Computed values

Task: estimate the HSE result for a nanosheet of Bi₄Sb₂Se₆Te₃.
Answer: valence band maximum below the vacuum level 6.07 eV

Q: What does DFT-LDA give for Sc₃In₂Ga₃ (P6̄m2)?
A: The unit cell dimension a is 6.309 Å and the unit cell dimension c is 4.580 Å.

Task: estimate the HSE06@PBE result for a nanosheet of Hf₃S₄Se₂ (C2/m) (2-layer).
Answer: calculated lowest direct bandgap 1.727 eV

Q: What does GGA-PBEsol give for In_Ge in Ti₃C₂Ge MAX phase (1 out of 8)?
A: The DOS within ~0.4 eV of E_F is 0.297 states/eV per atom.

Task: estimate the GGA-PBEsol result for Si_Ga in gallium-I (1 out of 32).
Answer: energy of substitution 0.43 eV

Task: estimate the PET-OMAD-S+D3(BJ) (machine-learned potential) result for a nanosheet of InGaS₂ (R3m) (1-layer slab).
Answer: cleavage energy 0.46 J m-2

Task: estimate the WC result for TiGeSi (001) (C2/c) (d_slab = 6.5 Å).
Answer: DOS within ~0.2 eV of E_F 0.956 states/eV per atom

Q: What does r²SCAN give for a neutral Ti-on-Hf antisite in HfTiN2 (P4/mmm) (32-atom cell)?
A: The DOS within ~0.4 eV of E_F is 0.373 states/eV per atom.